Computed values

Within HISS, a Si dangling bond (backed by one Ge, one O and one Si) with added F near the interface of SiO2 on Si0.5Ge0.5(001) strained to Si (0.7 Å into the Si0.5Ge0.5 from interface 2) (remark: one site in one model; the site was built around H, so may be tight; a lower structure may be missing; not checked against measurements) is found to have a passivation reaction energy (negative if exothermic) exchanging atoms with F2 molecules (Fermi level at mid-gap of Si0.5Ge0.5) of -5.06 eV and a passivation reaction energy (negative if exothermic) from HF, releasing 1/2 H2 (Fermi level at mid-gap of Si0.5Ge0.5) of -2.02 eV.